- NbVN₂ [P6̄2m, hexagonal]: PBEsol E_form -1.30 eV/atom
- YTaS₄ [C2/c, monoclinic]: SevenNet-l3i5 (machine-learned potential) E_form -1.34 eV/atom
- ScTaFeCo [P4mm, tetragonal]: PBE E_form -0.25 eV/atom
- SnSi₃CGe₃ [Pmm2, orthorhombic]: PET-OMAD-S (machine-learned potential) E_form 0.22 eV/atom
- HfZrVN₃ [P3̄m1, trigonal], P-3m1 order with 33% unlike pairs: PET-MAD-S 1.6 (machine-learned potential) E_form -1.68 eV/atom
- Ag2GeO3 [Pmmn]: PBEsol E_form -0.79 eV/atom
- LiInHf₂O₆ [Pmm2, orthorhombic]: PBE (remark: doubtful: it includes the strain energy of another functional's geometry) E_form -2.58 eV/atom
- CdF₂ (cadmium fluoride) [P6₂22, hexagonal]: LDA (remark: doubtful: it includes the strain energy of another functional's geometry) E_form -1.99 eV/atom; vs experimental value: CdF2 (Fm-3m): formation enthalpy -700.4 kJ/mol (298 K, fluorine bomb calorimetry)